First-principles data

compound & space group & case & functional & remark & thermopower S with 1e+18 carriers/cm³ at 600 K [uV/K] & thermopower S with 1e+19 carriers/cm³ at 600 K [uV/K] & thermopower S with 1e+20 carriers/cm³ at 600 K [uV/K] & thermopower S with 1e+21 carriers/cm³ at 600 K [uV/K] \\
\hline
tetragonal Ag₂ZnGeTe₄ & I4̄ & electrons in the conduction band & r2SCAN + spin-orbit coupling & The undoped crystal's own electrons and holes change the coefficient by 10 μV/K or more up to 10¹⁸ per cm³ at 600 K and up to 10¹⁹ at 900 K, and the second set's often at heavier doping and lower temperature too. Those values hang on the gap, and on giving electrons and holes the same relaxation time. r2SCAN usually makes a gap too narrow. HSE06 gives these bands a gap of 0.72 eV & -236 & -284 & -139 & -56 \\